DFT results

| Formula | Space group | Method | Remark | Result |
|---|---|---|---|---|
| monoclinic Hg₂ZnTe₃ | C2, No. 5 | DFT (PBEsol) | - | Voigt–Reuss–Hill shear modulus 17.12 GPa; Young's modulus E in the Hill approximation 44.12 GPa |
| rhombohedral Cs₄HfSnI₁₂ | R3̄m, No. 166 | DFT (PBE) | doubtful | hole conductivity effective mass (directional harmonic mean) 1.021 m_e |
| Zn2STe | P-4m2 | PET-OMat-S (machine-learned potential) | without LO-TO splitting | highest Γ-point phonon frequency 247 cm^-1 |
| rhombohedral Ta₂Nb₂WB₅ | R3̄m, No. 166 | PET-OMat-S (machine-learned potential) | - | Voigt–Reuss–Hill shear modulus 157.6 GPa; Young's modulus E in the Hill approximation 390.7 GPa; C11 449.1 GPa; C12 131.3 GPa; C13 168.8 GPa; C33 414.7 GPa |